- tetragonal Pt2NiCo (space group No. 139): EAM (force field) transverse sound velocity v_t of the polycrystalline aggregate 1.919 km s⁻¹, Θ_D (elastic) 275.9 K
- trigonal Al4Ga4P7As (space group No. 156): PBEsol+D3(BJ) theoretical largest E_g near the Fermi energy 1.097 eV, theoretical gap between the highest occupied and lowest unoccupied levels 1.097 eV